{"compound": "HfSe2", "system": "two-dimensional crystal", "method": "PBE", "unit-cell edge length a [Å]": 3.772, "average nearest-neighbor distance [Å]": 2.688, "vertical height h between the lowest and highest atoms [Å]": 3.152, "mean interatomic distance between selenium and its 3 nearest neighbouring atoms [Å]": 2.688}
{"compound": "Cu3Se2", "space_group": "No. 8", "system": "chlorine atom occupying a selenium lattice site (ClSe), 1 in every 12 substituted", "method": "PET-OMAD-S (machine-learned potential)", "ΔE_sub [eV]": 0.0}
{"compound": "CuAl", "space_group": "No. 123", "system": "(110) slab, 4.0 Å thick", "method": "LDA", "N(E) within ~0.2 eV of E_F [states/eV per atom]": 0.354}
{"compound": "Hg2Cd3Se5", "space_group": "No. 119", "system": "(100) slab, 8.7 Å thick", "method": "PBEsol", "conduction band minimum below the vacuum level [eV]": 4.6}